orthorhombic Cu<sub>2</sub>MgO<sub>3</sub> in Pmmn, no. 59, neutral vacant copper site, copper-rich environment | DFT (r2SCAN) | formation energy before relaxation 3.11 eV | net moment change 1 Bohr magnetons
orthorhombic BeGeN<sub>2</sub> in Pna2<sub>1</sub>, no. 33, antimony replacing germanium | hybrid DFT (HSE06) | (+/-) thermodynamic transition level above the valence band edge 3.74 eV | (+/-) thermodynamic transition level below the conduction band edge 1.29 eV
monoclinic Ti<sub>3</sub>O<sub>3</sub>N<sub>2</sub> in Cm, no. 8, fluorine replacing oxygen, 2a position with (x, y, z) = (0.91, 0, 0.56) | hybrid DFT (HSE06) | (+/0) thermodynamic transition level above the valence band edge 2.96 eV | (+/0) thermodynamic transition level below the conduction band edge 0.01 eV
monoclinic Sb<sub>2</sub>S<sub>3</sub> in C2/m, no. 12, hydrogen interstitial defect | hybrid DFT (HSE06) | (+/-) thermodynamic transition level above the valence band edge 1.38 eV | (+/-) thermodynamic transition level below the conduction band edge 0.39 eV
antifluorite Na2Se in Fm-3m, Mg on Na's site, in the growth that favours it most | r²SCAN+rVV10 with HSE06 band edges | formation energy (charge +1, Fermi level at VBM) -2.14 eV | formation energy (charge 0, Fermi level at VBM) 0.82 eV
Si2N2O in Cmc21, C on N's site next to a vacancy of O | DFT (r2SCAN) (remark: at or just beyond a band edge in HSE06) | (2-/3-) thermodynamic transition level above the valence band edge 6.06 eV
zincite (ZnO), zirconium replacing zinc, growth conditions most conducive to defect formation | r²SCAN with HSE06 band edges (remark: further charges may be stable) | formation energy (charge +2, Fermi level at VBM) -3.23 eV | formation energy (charge +1, Fermi level at VBM) -0.84 eV | formation energy (charge 0, Fermi level at VBM) 1.66 eV
orthorhombic Y<sub>3</sub>Ga<sub>9</sub>Al<sub>2</sub> in Immm, no. 71, (001) slab, Y-terminated, with 2 Ga beneath | DFT (r2SCAN) | surface formation energy 0.75 J m⁻²
AgGa<sub>0.9</sub>In<sub>0.1</sub>O<sub>2</sub> in R-3m, no. 166, chemically disordered alloy | DFT (r2SCAN) | mixing energy per atom (ΔE<sub>mix</sub>) 8.4 meV per atom | Ω (regular solution model) 0.372 eV per shared site | mass density 7.27 g/cm^3 | volume in excess of the Vegard's law prediction -0.1 %
ZrPtSi in Pnma, dilute Ga solute | DFT (r2SCAN) (remark: it replaces Si) | E<sub>sol</sub> at the solubility limit 0.19 eV | solute relaxation volume 2.5 Å³ per solute atom
tetragonal La<sub>5</sub>Si<sub>3</sub>O in I4/mcm, no. 140, (101) slab, La-terminated, with Si beneath | DFT (r2SCAN) | electron work function 2.28 eV
hexagonal Zr<sub>4</sub>SbAsP<sub>2</sub> in P-6m2, no. 187, (0001) slab, Sb-terminated, with Zr beneath | DFT (r2SCAN) | electron work function 5.27 eV
monoclinic Ga<sub>2</sub>O<sub>3</sub>, silicon replacing gallium complexed with sulfur replacing oxygen | hybrid DFT (HSE06) (remark: S_O–Si_Ga(+7) may not be converged; the host may rearrange around S_O–Si_Ga(+7); S_O(+4) may not be converged; the host may rearrange around S_O(+4)) | association energy (Fermi level at the host's own trapped hole's level, positive means attraction) -1.20 eV
orthorhombic ordered Cd<sub>0.5</sub>Zn<sub>0.5</sub>Se in Pmn2<sub>1</sub>, no. 31, aluminum replacing zinc | hybrid DFT (HSE06) | (+/0) thermodynamic transition level above the valence band edge 1.83 eV | (+/0) thermodynamic transition level below the conduction band edge 0.02 eV
MgSn2O5 in Cmcm, O vacancy, site 8f at 0 0.05 0.12 | r²SCAN with HSE06 band edges (remark: further charges may be stable) | (2+/+) thermodynamic transition level above the valence band edge 2.39 eV | (2+/+) thermodynamic transition level below the conduction band edge 1.21 eV | (+/0) thermodynamic transition level above the valence band edge 2.57 eV | (+/0) thermodynamic transition level below the conduction band edge 1.04 eV
alpha-Al<sub>2</sub>O<sub>3</sub>, silicon replacing aluminum complexed with hafnium replacing aluminum | hybrid DFT (HSE06) (remark: Hf_Al–Si_Al(-4) can rearrange into a lower defect; some electrons of Hf_Al–Si_Al(-4) may be the host's own) | (2-/4-) thermodynamic transition level above the valence band edge 7.84 eV | (2-/4-) thermodynamic transition level below the conduction band edge 0.27 eV